Compound; Space group; Functional; Shear modulus [GPa]; Modulus of elasticity [GPa]
LiMgPtGa; P3̄m1; r2SCAN+rVV10; 32; 84
AcSnGe; Cmmm; r2SCAN; 32; 80
Mg₂Ti₃Pt₂₃; P4mm; r2SCAN; 93; 248
W₂Ru₅GeB₂; P4/mbm; r2SCAN; 181; 458
copper metavanadate; Pbcn; r2SCAN; 69; 179
Ta5Nb3C4; P21/m; r2SCAN; 143; 363
Ba₄La₃H₁₇; R3̄; r2SCAN+rVV10; 25; 61
Cu₂Ti₃O₇; P1̄; r2SCAN+U; 38; 103
Li₃Rh₄AgCd₄Sn₄; P4̄3m; r2SCAN+rVV10; 36; 98
CuZnScS₃; R3m; r2SCAN; 39; 102
Ca₂TiO₄; I4/mmm; r2SCAN+rVV10; 93; 234
NiGe2F6; Pa-3; r2SCAN+U; 15; 34
Hf₂N₂Po; P2₁/m; r2SCAN; 30; 83
Zr₃Ni₄Sn₃; I4̄m2; r2SCAN; 67; 174
pyrite-type palladium diarsenide; -; r2SCAN; 64; 163
Ba₂HfTiO₆; Fm3̄m; r2SCAN+U; 112; 277